Calculated properties

A neutral N-site vacancy (site 1 of 8) in GeSi₂N₄ (Pm) (28-atom supercell, elemental reference states) was studied in PET-OMat-S+D3(BJ) (machine-learned potential), where its energy of formation equals 3.94 eV. Within PET-OMat-S (machine-learned potential), a neutral Nb-on-Ta antisite in Ta₂NbC₃ (I4/mmm) (30-atom supercell, elemental reference states) is found to have an energy of formation of 0.21 eV. Within r²SCAN+D4, neutral interstitial H in cubic perovskite RbZnF₃ (35-atom supercell, elemental reference states) (remark: doubtful: it includes the strain energy of another functional's geometry) is found to have an energy of formation of 3.66 eV. Within SevenNet-0 (machine-learned potential), a neutral Ge vacancy (site 7 of 10) in SnGe10Si (Pm) (24-atom cell, from the pure elements) is found to have an energy of formation of 0.86 eV. Within LAK, a neutral Cu-site vacancy in AgCuAl (P3m1) (27-atom supercell, elemental reference states) (remark: doubtful: it includes the strain energy of another functional's geometry) is found to have an energy of formation of 0.60 eV. A neutral Mg-on-Au antisite in Mg₂AuCu₃ (R3̄m) (-0.75% equibiaxial strain in (0001) ∥ cubic {111}, supercell size: 24 atoms, pure elemental reservoirs) was studied in PET-OMat-S (machine-learned potential), where its energy of formation equals 0.85 eV. Within PBE, a neutral Ta-site vacancy in TaNbO₅ (Cm) (28-atom supercell, elemental reference states) (remark: doubtful) is found to have an energy of formation of 17.57 eV. A neutral Al-on-Ga antisite in ordered Ga₀.₂₅Al₀.₇₅P₀.₅Sb₀.₅ (P4̄m2) (32-atom supercell, elemental reference states) was studied in PBE, where its energy of formation equals -0.02 eV. A neutral As-site vacancy in ZrCuSiAs (P4/nmm) (32-atom supercell, elemental reference states) was studied in SevenNet-0 (machine-learned potential), where its energy of formation equals 1.94 eV. Within LDA, a neutral Ge-on-Co antisite (6-fold site) in Ti4Co7Ge6 (Im-3m) (34-atom cell, from the pure elements) (remark: doubtful: it includes the strain energy of another functional's geometry) is found to have an energy of formation of 4.28 eV. A neutral In-on-Sb antisite in ordered InSb₀.₇₅P₀.₂₅ (P4̄3m) (32-atom supercell, elemental reference states) was studied in r2SCAN (remark: doubtful), where its energy of formation equals 1.28 eV. A neutral Si-site vacancy (next to 4 Si) in Si₅C₃ (P4̄3m) (32-site supercell, μ_Si at the Si-rich limit) was studied in WC (remark: doubtful: it includes the strain energy of another functional's geometry), where its energy of formation equals 1.60 eV. Within TPSS, neutral interstitial H in MgHfB₄ (Pmmm) (24-atom supercell, elemental reference states) (remark: doubtful: it includes the strain energy of another functional's geometry) is found to have an energy of formation of 1.09 eV. Within MACE-MPA-0 (machine-learned potential), the neutral Li self-interstitial in Na₂LiRh₃O₆ (C2/m) (36-atom supercell, elemental reference states) is found to have an energy of formation of 0.16 eV. Neutral interstitial Li in Mg₂AgCuSb₂ (R3m) (24-atom supercell, elemental reference states) was studied in PBE, where its energy of formation equals -0.10 eV. Neutral interstitial H in ordered W₀.₅Mo₀.₅STe (P6̄m2) (24-atom supercell, elemental reference states) was studied in MACE-MPA-0 (machine-learned potential) (remark: doubtful: it includes the strain energy of another functional's geometry), where its energy of formation equals 0.41 eV.